Calculated properties

two H trapped at one O vacancy in amorphous In–Zn–O with an In:Zn cation ratio of 1:3, mean over sites by DD-PBE0 + transition-state theory with r2SCAN prefactors (remark: a learned potential made the glass; not checked against measurements; in r2SCAN it would probably ionise first at some sites; a larger cell would probably lower r2SCAN's barrier at some sites) → log₁₀(k/s⁻¹), 2 M–H → M–H + hydroxyl via the lowest barrier, charge state 0, 100 °C -3.1, log₁₀(k/s⁻¹), 2 M–H → M–H + hydroxyl via the lowest barrier, charge state 0, 250 °C 1.5, log₁₀(k/s⁻¹), 2 M–H → M–H + hydroxyl via the lowest barrier, charge state 0, 400 °C 4.1
an O vacancy in amorphous In-Ga-Zn oxide (In:Ga:Zn = 1:2:1), mean over sites by HSE06 + transition-state theory with r2SCAN prefactors (remark: a learned potential made the glass; not checked against measurements) → log10 of the vacancy hop rate (s⁻¹), lowest-barrier hop, charge state +2, 100 °C 5.2, log10 of the vacancy hop rate (s⁻¹), lowest-barrier hop, charge state +2, 250 °C 7.3, log10 of the vacancy hop rate (s⁻¹), lowest-barrier hop, charge state +2, 400 °C 8.6
two H trapped at one O vacancy in amorphous Ga–Zn–O with an Ga:Zn cation ratio of 1:2, mean over sites by HSE06 + transition-state theory with r2SCAN prefactors (remark: a learned potential made the glass; not checked against measurements) → log10 of the hop rate (s⁻¹) for the lowest-barrier H jump between metal atoms, charge state 0, 100 °C 5.0, log10 of the hop rate (s⁻¹) for the lowest-barrier H jump between metal atoms, charge state 0, 250 °C 7.4, log10 of the hop rate (s⁻¹) for the lowest-barrier H jump between metal atoms, charge state 0, 400 °C 8.7
interstitial H2 molecule in 3:1:2 amorphous In-Ga-Zn oxide (ratio In:Ga:Zn), mean over sites beside voids by r2SCAN + transition-state theory (remark: a learned potential made the glass; not checked against measurements) → log10 of the lowest-barrier hop's rate per second, charge 0, H2 moving to another site, at 100 °C -1.3, log10 of the lowest-barrier hop's rate per second, charge 0, H2 moving to another site, at 250 °C 2.5, log10 of the lowest-barrier hop's rate per second, charge 0, H2 moving to another site, at 400 °C 4.6
pair of hydrogen atoms in a single oxygen vacancy in a-InGaZnO4 at a low density of 4.75 g/cm³, mean over sites by DD-PBE0 + transition-state theory with r2SCAN prefactors (remark: a learned potential made the glass; not checked against measurements) → log10 of the hop rate (s⁻¹) for the lowest-barrier H jump between metal atoms, charge state 0, 100 °C 3.9, log10 of the hop rate (s⁻¹) for the lowest-barrier H jump between metal atoms, charge state 0, 250 °C 6.5, log10 of the hop rate (s⁻¹) for the lowest-barrier H jump between metal atoms, charge state 0, 400 °C 8.0
interstitial H2 molecule in 2:1:1 amorphous In-Ga-Zn oxide (ratio In:Ga:Zn), mean over sites beside voids by r2SCAN + transition-state theory (remark: a learned potential made the glass; not checked against measurements) → log10 of the lowest-barrier hop's rate per second, charge 0, H2 moving to another site, at 100 °C -0.5, log10 of the lowest-barrier hop's rate per second, charge 0, H2 moving to another site, at 250 °C 3.2, log10 of the lowest-barrier hop's rate per second, charge 0, H2 moving to another site, at 400 °C 5.3
vacant O site in amorphous In–Ga oxide (In:Ga = 3:1), mean over sites by r2SCAN + transition-state theory (remark: a learned potential made the glass; not checked against measurements) → log10 of the vacancy hop rate (s⁻¹), lowest-barrier hop, charge state +2, 100 °C 6.3, log10 of the vacancy hop rate (s⁻¹), lowest-barrier hop, charge state +2, 250 °C 8.2, log10 of the vacancy hop rate (s⁻¹), lowest-barrier hop, charge state +2, 400 °C 9.2
an O vacancy holding two H in amorphous In-Ga-Zn oxide (In:Ga:Zn = 1:3:2), mean over sites by HSE06 + transition-state theory with r2SCAN prefactors (remark: a learned potential made the glass; not checked against measurements) → log10 of the hop rate (s⁻¹) for the lowest-barrier H jump between metal atoms, charge state 0, 100 °C 4.7, log10 of the hop rate (s⁻¹) for the lowest-barrier H jump between metal atoms, charge state 0, 250 °C 6.6, log10 of the hop rate (s⁻¹) for the lowest-barrier H jump between metal atoms, charge state 0, 400 °C 8.1
an O vacancy holding one H in amorphous In-Ga oxide (In:Ga = 1:2), mean over sites by r2SCAN + transition-state theory (remark: a learned potential made the glass; not checked against measurements) → common logarithm of the jump frequency in s⁻¹, lowest-barrier step from H on a metal to a hydroxyl group, charge +1, 100 °C -1.7, common logarithm of the jump frequency in s⁻¹, lowest-barrier step from H on a metal to a hydroxyl group, charge +1, 250 °C 2.6, common logarithm of the jump frequency in s⁻¹, lowest-barrier step from H on a metal to a hydroxyl group, charge +1, 400 °C 5.0
H at an interstitial site in amorphous In-Zn oxide (In:Zn = 1:1 at. ratio), mean over sites by HSE06 + transition-state theory with r2SCAN prefactors (remark: a learned potential made the glass; not checked against measurements; in r2SCAN it would probably ionise first at some sites; a larger cell would probably lower r2SCAN's barrier at some sites) → log10 of the hop rate (s⁻¹) for the lowest-barrier H jump between metal atoms, charge state -1, 100 °C 2.3, log10 of the hop rate (s⁻¹) for the lowest-barrier H jump between metal atoms, charge state -1, 250 °C 5.4, log10 of the hop rate (s⁻¹) for the lowest-barrier H jump between metal atoms, charge state -1, 400 °C 7.0
hydrogen interstitial defect in amorphous In-Ga-Zn oxide of metal composition In:Ga:Zn = 10:1:1, mean over sites by r2SCAN + transition-state theory (remark: a learned potential made the glass; not checked against measurements; in r2SCAN it would probably ionise first at some sites) → log10 of the hop rate (s⁻¹) for the lowest-barrier H jump between metal atoms, charge state -1, 100 °C 2.3, log10 of the hop rate (s⁻¹) for the lowest-barrier H jump between metal atoms, charge state -1, 250 °C 5.4, log10 of the hop rate (s⁻¹) for the lowest-barrier H jump between metal atoms, charge state -1, 400 °C 7.1
interstitial molecular H2 in amorphous gallium zinc oxide (Ga:Zn = 5:1), mean over sites beside voids by HSE06 + transition-state theory with r2SCAN prefactors (remark: a learned potential made the glass; not checked against measurements) → log10 of the lowest-barrier hop's rate per second, charge 0, H2 moving to another site, at 100 °C -0.3, log10 of the lowest-barrier hop's rate per second, charge 0, H2 moving to another site, at 250 °C 3.3, log10 of the lowest-barrier hop's rate per second, charge 0, H2 moving to another site, at 400 °C 5.3
H at an interstitial site in amorphous In-Zn oxide (In:Zn = 2:1 at. ratio), mean over sites by DD-PBE0 + transition-state theory with r2SCAN prefactors (remark: a learned potential made the glass; not checked against measurements) → order of magnitude (log10) of the per-second rate at which the proton moves to another O by its lowest-barrier hop at 100 °C, charge state +1 4.5, order of magnitude (log10) of the per-second rate at which the proton moves to another O by its lowest-barrier hop at 250 °C, charge state +1 6.9, order of magnitude (log10) of the per-second rate at which the proton moves to another O by its lowest-barrier hop at 400 °C, charge state +1 8.1
O vacancy that has trapped two H in amorphous In–Ga–Zn oxide of composition In:Ga:Zn = 1:3:6, mean over sites by DD-PBE0 + transition-state theory with r2SCAN prefactors (remark: a learned potential made the glass; not checked against measurements) → log₁₀(k/s⁻¹), 2 M–H → M–H + hydroxyl via the lowest barrier, charge state 0, 100 °C -2.4, log₁₀(k/s⁻¹), 2 M–H → M–H + hydroxyl via the lowest barrier, charge state 0, 250 °C 2.0, log₁₀(k/s⁻¹), 2 M–H → M–H + hydroxyl via the lowest barrier, charge state 0, 400 °C 4.5
substitutional H on an O site in amorphous gallium zinc oxide (Ga/Zn = 1/5), mean over sites by DD-PBE0 + transition-state theory with r2SCAN prefactors (remark: a learned potential made the glass; not checked against measurements) → common logarithm of the jump frequency in s⁻¹, lowest-barrier step from H on a metal to a hydroxyl group, charge +1, 100 °C -4.7, common logarithm of the jump frequency in s⁻¹, lowest-barrier step from H on a metal to a hydroxyl group, charge +1, 250 °C 0.3, common logarithm of the jump frequency in s⁻¹, lowest-barrier step from H on a metal to a hydroxyl group, charge +1, 400 °C 3.2
substitutional H on an O site in amorphous indium gallium oxide (In/Ga = 1/5), mean over sites by HSE06 (relaxed in HSE06) + transition-state theory with r2SCAN prefactors (remark: a learned potential made the glass; not checked against measurements) → common logarithm of the jump frequency in s⁻¹, lowest-barrier step from H on a metal to a hydroxyl group, charge +1, 100 °C -3.5, common logarithm of the jump frequency in s⁻¹, lowest-barrier step from H on a metal to a hydroxyl group, charge +1, 250 °C 1.3, common logarithm of the jump frequency in s⁻¹, lowest-barrier step from H on a metal to a hydroxyl group, charge +1, 400 °C 4.0
vacant O site in amorphous Ga–Zn oxide (Ga:Zn = 2:1), mean over sites by DD-PBE0 + transition-state theory with r2SCAN prefactors (remark: a learned potential made the glass; not checked against measurements) → log10 of the vacancy hop rate (s⁻¹), lowest-barrier hop, charge state +2, 100 °C 1.9, log10 of the vacancy hop rate (s⁻¹), lowest-barrier hop, charge state +2, 250 °C 5.1, log10 of the vacancy hop rate (s⁻¹), lowest-barrier hop, charge state +2, 400 °C 6.9
amorphous In2O3 containing an H_i defect, mean over sites by DD-PBE0 + transition-state theory with r2SCAN prefactors (remark: a learned potential made the glass; not checked against measurements) → order of magnitude (log10) of the per-second rate at which the proton moves to another O by its lowest-barrier hop at 100 °C, charge state +1 6.5, order of magnitude (log10) of the per-second rate at which the proton moves to another O by its lowest-barrier hop at 250 °C, charge state +1 8.4, order of magnitude (log10) of the per-second rate at which the proton moves to another O by its lowest-barrier hop at 400 °C, charge state +1 9.3
interstitial H in amorphous In-Ga-Zn oxide (In:Ga:Zn = 2:3:1), mean over sites by HISS + transition-state theory with r2SCAN prefactors (remark: a learned potential made the glass; not checked against measurements; in r2SCAN it would probably ionise first at some sites) → log10 of the hop rate (s⁻¹) for the lowest-barrier H jump between metal atoms, charge state -1, 100 °C -0.5, log10 of the hop rate (s⁻¹) for the lowest-barrier H jump between metal atoms, charge state -1, 250 °C 3.4, log10 of the hop rate (s⁻¹) for the lowest-barrier H jump between metal atoms, charge state -1, 400 °C 5.6
interstitial H2 molecule in 2:1:3 amorphous In-Ga-Zn oxide (ratio In:Ga:Zn), mean over sites beside voids by r2SCAN + transition-state theory (remark: a learned potential made the glass; not checked against measurements) → log₁₀(k/s⁻¹), H2 to M–H + hydroxyl via the lowest barrier, charge state 0, 100 °C 6.3, log₁₀(k/s⁻¹), H2 to M–H + hydroxyl via the lowest barrier, charge state 0, 250 °C 8.0, log₁₀(k/s⁻¹), H2 to M–H + hydroxyl via the lowest barrier, charge state 0, 400 °C 8.9
O vacancy filled by one H in amorphous In-Ga-Zn oxide, In:Ga:Zn atomic ratio 3:1:1, mean over sites by HSE06 + transition-state theory with r2SCAN prefactors (remark: a learned potential made the glass; not checked against measurements; in r2SCAN it would probably ionise first at some sites) → common logarithm of the jump frequency in s⁻¹, lowest-barrier step from H on a metal to a hydroxyl group, charge +1, 100 °C -0.7, common logarithm of the jump frequency in s⁻¹, lowest-barrier step from H on a metal to a hydroxyl group, charge +1, 250 °C 3.2, common logarithm of the jump frequency in s⁻¹, lowest-barrier step from H on a metal to a hydroxyl group, charge +1, 400 °C 5.5
H at an interstitial site in amorphous Ga-Zn oxide (Ga:Zn = 1:1 at. ratio), mean over sites by HSE06 + transition-state theory with r2SCAN prefactors (remark: a learned potential made the glass; not checked against measurements; in r2SCAN it would probably ionise first at some sites; a larger cell would probably lower r2SCAN's barrier at some sites) → common logarithm of the jump frequency in s⁻¹, lowest-barrier step from H on a metal to a hydroxyl group, charge -1, 100 °C -4.2, common logarithm of the jump frequency in s⁻¹, lowest-barrier step from H on a metal to a hydroxyl group, charge -1, 250 °C 0.9, common logarithm of the jump frequency in s⁻¹, lowest-barrier step from H on a metal to a hydroxyl group, charge -1, 400 °C 3.7
interstitial H in amorphous Ga2O3, mean over sites by HSE06 (relaxed in HSE06) + transition-state theory with r2SCAN prefactors (remark: a learned potential made the glass; not checked against measurements) → order of magnitude (log10) of the per-second rate at which the proton moves to another O by its lowest-barrier hop at 100 °C, charge state +1 4.6, order of magnitude (log10) of the per-second rate at which the proton moves to another O by its lowest-barrier hop at 250 °C, charge state +1 7.0, order of magnitude (log10) of the per-second rate at which the proton moves to another O by its lowest-barrier hop at 400 °C, charge state +1 8.3
an O vacancy holding one H in amorphous In-Ga-Zn oxide (In:Ga:Zn = 5:1:3), mean over sites by HSE06 (relaxed in HSE06) + transition-state theory with r2SCAN prefactors (remark: a learned potential made the glass; not checked against measurements; in r2SCAN it would probably ionise first at some sites) → common logarithm of the jump frequency in s⁻¹, lowest-barrier step from H on a metal to a hydroxyl group, charge +1, 100 °C -3.2, common logarithm of the jump frequency in s⁻¹, lowest-barrier step from H on a metal to a hydroxyl group, charge +1, 250 °C 1.4, common logarithm of the jump frequency in s⁻¹, lowest-barrier step from H on a metal to a hydroxyl group, charge +1, 400 °C 4.1